Simulation summary

Calculations on Zn$_{2}$Ir$_{2}$Co$_{2}$TaTi in P$\bar{4}$m2 with r2SCAN yield a d ln μ/d ln V of the magnetic moment μ of 1.75 and a bulk modulus (K) of 212 GPa.

Calculations on Cr$_{2}$Ti$_{4}$Ge$_{5}$ in Ibam with r2SCAN yield a d ln μ/d ln V of the magnetic moment μ of 2.51 and a bulk modulus (K) of 118 GPa.

Calculations on Rh$_{2}$CoTe$_{4}$ in C2/m with r2SCAN yield a d ln μ/d ln V of the magnetic moment μ of 1.05 and a bulk modulus (K) of 67.6 GPa.

With r2SCAN, we obtain for Os$_{2}$GdB$_{2}$ in Fddd a d ln μ/d ln V of the magnetic moment μ of 0.08 and a bulk modulus (K) of 207 GPa.

Calculations on Rh$_{4}$NiLa$_{2}$Ge$_{3}$ in P$\bar{4}$m2 with r2SCAN yield a d ln μ/d ln V of the magnetic moment μ of 3.24 and a bulk modulus (K) of 142 GPa.

With r2SCAN, we obtain for RhMnAs$_{2}$ in P$\bar{3}$m1 a d ln μ/d ln V of the magnetic moment μ of 0.58 and a bulk modulus (K) of 110 GPa.

With r2SCAN, we obtain for MnLa$_{2}$Si$_{2}$ in C2/m a d ln μ/d ln V of the magnetic moment μ of 0.41 and a bulk modulus (K) of 63.6 GPa.

With r2SCAN, we obtain for GaMgCe in P$\bar{6}$2m a d ln μ/d ln V of the magnetic moment μ of 0.20 and a bulk modulus (K) of 52.2 GPa.

Calculations on Fe$_{5}$CaAs$_{3}$ in P2$_{1}$/m with r2SCAN yield a d ln μ/d ln V of the magnetic moment μ of 0.64 and a bulk modulus (K) of 103 GPa.

With r²SCAN+U, we obtain for W$_{2}$CsO$_{6}$ in I4$_{1}$/amd a d ln μ/d ln V of the magnetic moment μ of 0.58 and a bulk modulus (K) of 140 GPa.

Calculations on GaZnPtMn in I$\bar{4}$m2 with r2SCAN yield a d ln μ/d ln V of the magnetic moment μ of 0.52 and a bulk modulus (K) of 143 GPa.

Calculations on PtMg$_{3}$Ba in Pm$\bar{3}$m with r2SCAN yield a d ln μ/d ln V of the magnetic moment μ of 0.62 and a bulk modulus (K) of 45.2 GPa.